Ga₂AlSb₂As (No. 44) by SevenNet-0 (machine-learned potential) -> lowest q = 0 optical phonon frequency ν_opt (minus sign if imaginary) 57.91 1/cm
La₂Au intermetallic (No. 164) by PET-OMat-S (machine-learned potential) -> atomic volume 33.3 Å³/atom
delafossite CuAlO₂ (No. 166), +2% biaxial strain in the (10-10) plane by r2SCAN -> cell parameter a 2.838 Å, c-axis lattice parameter 17.28 Å, crystallographic density Dx 4.991 g cm⁻³, mean nearest-neighbour distance 1.898 Å, minimum first-shell coordination distance d_min of O 1.898 Å, largest O–ligand distance in the first coordination shell 1.931 Å [lab value: unstrained CuAlO2 (delafossite, R-3m): a = 2.858, c = 16.958 Å; unstrained CuAlO2 (rhombohedral, R-3m): density 5.104 g/cm³ (X-ray)]
ordered Sn₀.₂₅Si₀.₇₅ (No. 63) by PBEsol -> dimensionless electron–phonon coupling λel-ph 0.562, electronic mean free path ℓ at 300 K 7.159 nm
Co₄Ni intermetallic (No. 71) by PBEsol (remark: without LO-TO splitting) -> highest Γ-point phonon frequency 260 1/cm
Zr4Cr (R-3m) by LDA (remark: doubtful: it includes the strain energy of another functional's geometry) -> ΔEf 0.15 eV atom⁻¹
strontium silver gallium germanide SrAg₂GaGe (No. 107) by r2SCAN+D3(BJ)-ATM -> ρ × λ parallel to the c axis 10.26 10⁻¹⁶ Ω m²
MoPd8 (I4/mmm) by PBEsol -> atomic volume 14.5 Å³/atom
V₄Ni intermetallic (No. 12), -3% biaxial strain in the (001) plane by PBEsol -> atomic volume 12.1 Å³/atom
zirconium platinum aluminum antimonide Zr₂Pt₂AlSb (No. 122), on the lattice of Zr2Ni2AlSb by HSE06 -> lowest q = 0 optical phonon frequency ν_opt (minus sign if imaginary) 118.0 1/cm
Ga₃AlN₂As₂ (No. 160) by MS-B86bl -> DOS within ~0.2 eV of EF 0.119 states/eV per atom
vanadium molybdenum nitride VMoN (No. 74), on the lattice of TiMoN by PBEsol -> ρ(300 K) 47.1 micro-ohm cm
Ru2Rh (R32) by HSE06 -> atomic volume 13.3 Å³/atom
tin lead silicide Sn₂PbSi (No. 160) by HSE06 -> atomic volume 32.4 Å³/atom
ZnScZr₂ intermetallic (No. 99) by LAK -> computed electronic band gap 0.00 eV
Au2In (Cmcm) by HSE06 -> lowest q = 0 optical phonon frequency ν_opt (minus sign if imaginary) -33.95 1/cm
cadmium mercury zinc telluride CdHg₃ZnTe₅ (No. 160) by PBEsol -> lowest q = 0 optical phonon frequency ν_opt (minus sign if imaginary) 17.37 1/cm
magnesium bismuth oxide MgBiO₃ (No. 148) by PBEsol -> θD from the mean sound velocity 430.5 K
WAl3 (Pm-3m) by EAM (force field) (remark: without LO-TO splitting) -> highest Γ-point phonon frequency 283 1/cm
Ta2O5 (Cmmm) by HSE06 -> largest O–ligand distance in the first coordination shell 2.198 Å
In₄BAs₅ (No. 44) by PBEsol -> θD from the mean sound velocity 259.7 K
CdZn₂SeS₂ (No. 9) by PBEsol -> ΔEf -0.71 eV atom⁻¹
ordered CoGa₀.₅Al₀.₅ (No. 123) by HSE06 -> computed electronic band gap 0.00 eV
SrMgTiPt₂ intermetallic (No. 119) by PBEsol -> ΔEf -0.70 eV atom⁻¹